First-principles data

Calculations on ordered PbS0.5Te0.5 (R-3m) with PET-OMAD-S (machine-learned potential) (remark: without LO-TO splitting) yield a highest Γ-point phonon frequency of 208 cm^-1.